DFT results

When Tl substituting for In in InNbO4 (P2/c) (1 in 4) is calculated with vdW-DF3-opt1 (remark: doubtful: it includes the strain energy of another functional's geometry), the substitution energy E_sub is 2.63 eV. We ran DFT-r2SCAN on a (100) slab of HfZrAg (#107) (4.8 Å thick) and found that its surface formation energy is 1.91 J m-2. We ran DFT-HSE06 on substitutional Al on the B site (AlB) in Pt3B (#17) (1/8 substitution) and found that its average DOS within approximately ±0.4 eV of the Fermi level is 0.362 states/eV per atom. When Mg4MnSTe4 (#82) is calculated with DFT-r2SCAN (remark: doubtful: it includes the strain energy of another functional's geometry), the formation energy per atom is -1.07 eV atom⁻¹.